Task: estimate the PET-OMat-S (machine-learned potential) result for a neutral Si vacancy (site 5 of 5) in SnGeSi14 in P-42m (32-atom cell, from the pure elements).
Answer: formation energy 3.6 eV

Task: estimate the WC result for the (100) face of tetragonal InAl2Sb3 in No. 119 (11.1 Å thick film).
Answer: ionisation energy 4.7 eV

Q: What does GGA-PBEsol give for triclinic Cu5SbAsO10 in No. 1 (remark: doubtful)?
A: The formation energy per atom is -0.8 eV per atom.

Q: What does vdW-DF-cx give for the (100) face of monoclinic TiMoGe2Si2 in No. 5 (4.2 Å thick film)?
A: The work function φ is 4.5 eV.

Q: What does GGA-PBEsol give for the (001) face of monoclinic ordered Sn0.5Ge0.5O2 in No. 14 (10.2 Å thick film)?
A: The γ_surf is 1.5 J m⁻².

Q: What does r²SCAN give for the (010) surface of Ru2Pt in Immm (5.7 Å film)?
A: The density of electronic states g(E) within roughly 0.2 eV on either side of the Fermi level is 1.343 states/eV per atom.

Task: estimate the PBE0@PBE result for an isolated sheet of rhombohedral bismuth telluride (Bi2Te3) in No. 166 (1-layer-thick film).
Answer: ionisation energy 6.0 eV
As measured, Bi2Te3 (R-3m) has an ionisation energy of 5.3 eV (photoemission threshold).

Task: estimate the r²SCAN result for an isolated sheet of Ge4H.
Answer: ionisation energy 4.6 eV

Q: What does optB88-vdW give for a neutral S-on-Pt antisite in PtS2 in P-3m1 (27-atom cell, S-rich) (remark: doubtful: it includes the strain energy of another functional's geometry)?
A: The formation energy is 0.6 eV.

Task: estimate the r²SCAN result for the Ge_P defect (site 4 of 4) in triclinic GaAl5P4Sb2 in No. 1 (site fraction 1/8).
Answer: theoretical largest spacing between adjacent energy levels near the Fermi level 0.488 eV and theoretical HOMO-LUMO energy gap ΔEHL 0.000 eV

Q: What does GGA-PBE give for the (100) surface of Ca2Au2Pb in P4/mbm (3.9 Å film) (remark: doubtful: it includes the strain energy of another functional's geometry)?
A: The γ_surf is 0.7 J m⁻².

Task: estimate the GGA-PBEsol result for the Ta_Zr defect in tetragonal ZrCoNiSi2 in No. 119 (site fraction 1/5).
Answer: energy of substitution 1.6 eV